First-principles data

crystal, space group, system, method, remark, result
gaseous Ir(OOH)F5, -, -, r2SCAN-D4//ωB97X-D3(BJ), spin-contaminated; strong spin-orbit coupling is left out, energy of the quartet relative to the doublet 20.4 kJ/mol
4H-SiC, P63mc, "Al on Si's site next to Ti on Si's site, 4H polytype, charge -1, on the Si site with 4 C at 1.89 to 1.90 Å and the Si site with 4 C at 1.88 to 1.89 Å, atom: Al with 4 C at 1.97 to 1.98 Å, part of the defect", PBEsol ΔSCF on r2SCAN geometries, "such values missed their lab check, which had only other elements", Al 2p core-level binding energy shift relative to substitutional Al on the Si site in charge state -1 0.08 eV
Ga-site-doped GaAs (F-43m) with 3.4×10²⁰ Zr atoms per cm³ (1.56% of that sublattice), -, "regularly spaced neutral dopants, constrained to the pristine r2SCAN cell, no SO coupling", DFT-r2SCAN, "not checked against measurements; dopant states pin the Fermi level, so the carrier count is an estimate", atom-projected weight of Zr at the conduction band edge EC 0.1 %; conduction band edge spin splitting (minority minus majority) 0.003 eV
bare Al(111), -, "ordered monolayer of the phosphonic acid C6H2F5O3P (R-PO(OH)2 → RPO3H* + ½ H2, R = pentafluorophenyl), 3.63 molecules per nm², 2 per cell", BEEF-vdW on rev-vdW-DF2 geometries, this kind of calculation missed its lab check; such changes were mostly too negative; a thicker slab binds a little more weakly, ΔΦ -0.13 eV